According to r2SCAN, a random solid solution of Cu₂ZnGeS₂Se₂ (No. 121) has a volume of 20.1 Å³/atom. At the r2SCAN with HSE06 band edges level, the point defect V_O in cuspidine-type Pr₄Ga₂O₉ (Wyckoff 4e, fractional coordinates (0.42, 0.0, 0.11), defect formation energy minimized over allowed chemical potentials) (remark: further charges may be stable) shows a formation energy with Fermi level at valence band top (charge +2) of -4.83 eV, a formation energy with Fermi level at valence band top (charge +1) of -1.37 eV and a formation energy with Fermi level at valence band top (charge 0) of 3.06 eV. At the r2SCAN with HSE06 band edges level, Zr on Lu's site in LaLuO3 (Pnma) (remark: further charges may be stable) shows a transition level above valence band (+1/0) of 5.10 eV, a transition level below conduction band (+1/0) of 1.26 eV, a transition level above valence band (0/-2) of 5.37 eV, a transition level below conduction band (0/-2) of 0.99 eV, a transition level above valence band (-2/-3) of 5.55 eV and a transition level below conduction band (-2/-3) of 0.81 eV. At the HSE06 level, the point defect Caᵢ in Ca₄SiN₄ (No. 14) (remark: further charges may be stable) shows a transition level above valence band (+2/+1) of 2.33 eV, a transition level below conduction band (+2/+1) of 0.13 eV, a transition level above valence band (+1/0) of 2.43 eV and a transition level below conduction band (+1/0) of 0.03 eV. At the r2SCAN+rVV10 with HSE06 band edges level, the point defect Cr_Zn in AgCuZnSiTe₄ (No. 82) (under the most favorable growth conditions for the defect) (remark: further charges may be stable) shows a formation energy with Fermi level in mid gap of 1.14 eV. At the r2SCAN+rVV10 level, Cu₂ZrTe₃ (010) (No. 12) (terminated by Cu₂ZrTe₃ over Cu₂ZrTe₃) shows an outer atoms move out from slab middle (Zr) of -0.55 Å. According to r2SCAN+rVV10 with HSE06 band edges, the point defect V_Te in MgCd₃Te₄ (No. 121) (under the most favorable growth conditions for the defect) has a formation energy with Fermi level at valence band top (charge +2) of 0.09 eV and a formation energy with Fermi level at valence band top (charge 0) of 1.91 eV. At the r2SCAN level, ThCr₂B₆ (100) (No. 71) (terminated by ThCr₂B₆ over ThCr₂B₆) shows a work function of 4.26 eV. According to r2SCAN+rVV10 with HSE06 band edges, the point defect Li_Mg in Mg₄ZnSe₅ (No. 160) (3a (0, 0, 0.2)) (remark: further charges may be stable) has a unpaired electrons (charge 0) of 1 and a unpaired electrons (charge -1) of 0.00. According to HSE06, the (010) surface of Mg3Te2Se (Cc) (ending in Mg over Te, from the bulk band edges) has an electron affinity of 3.23 eV. According to r2SCAN+rVV10 with HSE06 band edges, the point defect F_O in C₂H₁₀As₂N₂O₄ (No. 15) (frac. coords [0.16, 0.5, 0.52], Wyckoff symbol 8f) has a transition level above valence band (+1/0) of 2.39 eV, a transition level below conduction band (+1/0) of 2.38 eV, a transition level above valence band (0/-1) of 3.40 eV and a transition level below conduction band (0/-1) of 1.37 eV. At the HSE06 level, the (10-1) surface of BaSeF (C2/m) (ending in Ba over Se, from the bulk band edges) shows an ionization energy of 4.60 eV. According to r2SCAN, Zr₄N₅ (101) (No. 12) (terminated by Zr over Zr and 5 N) has a work function of 2.87 eV. According to r2SCAN, the (110) surface of Yb2MnS4 (Fd-3m) (ending in YbS2 over YbMnS2) has a work function of 4.82 eV. According to r2SCAN with HSE06 band edges, the point defect Ga_Al in ZnGaAlO₄ (No. 74) (under the most favorable growth conditions for the defect) has a formation energy with Fermi level in mid gap of 0.08 eV. At the r2SCAN+rVV10 with HSE06 band edges level, the point defect As_Ge in GeSb₂Te₄ (GST-124) (No. 160) (remark: further charges may be stable) shows a transition level above valence band (+1/-1) of 0.30 eV and a transition level below conduction band (+1/-1) of 0.10 eV. At the r2SCAN level, the (10-10) surface of NdAuIn (P-62m) (ending in half a plane of NdAuIn over In) shows a surface energy of 1.21 J/m2. At the r2SCAN+rVV10 level, a random alloy of MoSe1.778S0.222 (P63/mmc) shows a mean nearest neighbour distances (Mo–Se) of 2.53 Å and a mean nearest neighbour distances (Mo–S) of 2.41 Å. At the r2SCAN with HSE06 band edges level, the point defect Na_Sr in strontianite (strontium carbonate) (No. 62) (remark: further charges may be stable) shows a transition level above valence band (0/-1) of 1.67 eV and a transition level below conduction band (0/-1) of 4.77 eV. According to r2SCAN, AgB₄O₆F (001) (No. 5) (terminated by F over B) has a surface energy of 0.11 J/m2. According to r2SCAN, pyrite-type palladium difluoride (100) (terminated by F over Pd) has an empty surface states below conduction bottom of 0.88 eV and a tensile surface stress averaged over directions of 1.7 N/m. According to r2SCAN with HSE06 band edges, interstitial Al in LaAlO3 (Cmcm) (remark: further charges may be stable) has an emission width at 300 K (hole capture at charge +1) of 0.75 eV. At the HSE06 level, Sb₃AsTe₆ (101̄) (No. 11) (terminated by Te over Sb, from the bulk band edges) shows an ionization energy of 4.93 eV. According to r2SCAN, a (001)-oriented surface of Cs₂CrO₄ (dicesium chromate) (No. 62) (terminated by Cs over 2 O) has a filled surface states above valence top of 0.11 eV and a tensile surface stress averaged over directions of 0.1 N/m. At the HSE06 level, Cu₂InGaSe₄ (101) (No. 82) (terminated by Se over In, Se and Ga, from the bulk band edges) shows an electron affinity of 4.56 eV. At the r2SCAN level, a random solid solution of LaSc₀.₇₅In₀.₂₅O₃ (No. 62) shows a volume of 13.5 Å³/atom. At the HSE06 level, CsFe₂Se₃ (110) (No. 63) (terminated by Se over Cs, from the bulk band edges) shows an electron affinity of 2.99 eV. At the HSE06 level, an Al_Hf-Ti_Hf pair in HfZrO₄ (hafnium zirconate) (No. 7) (atomically ordered alloy) (remark: Al_Hf–Ti_Hf can rearrange into a lower defect) shows a binding energy (positive if they attract) (Fermi level at mid-gap) of 0.20 eV, a binding energy (positive if they attract) (Fermi level at the conduction band's bottom) of -0.15 eV and a binding energy (positive if they attract) (between neutral defects) of 0.22 eV. According to r2SCAN+rVV10 with HSE06 band edges, the point defect Pt_W in 2H-tungsten(IV) selenide has a zero phonon line (hole capture at charge -1) of 0.80 eV, a relaxation energy (hole capture at charge -1) of 0.08 eV, an emission peak if radiative (hole capture at charge -1) of 0.72 eV and an emission width at 300 K (hole capture at charge -1) of 0.15 eV. According to r2SCAN, Ba₆Ag₂N (001) (No. 14) (terminated by Ba over 2 Ag) has a work function of 2.32 eV. According to r2SCAN, Sr₂Fe₃O₃Se₂ (110) (No. 55) (terminated by a half-occupied layer of Fe over Se) has a surface energy of 0.86 J/m2. According to r2SCAN, CeAg₂Ge₂ (001) (No. 139) (terminated by a half-occupied layer of Ag over Ge) has a tensile surface stress averaged over directions of 0.0 N/m.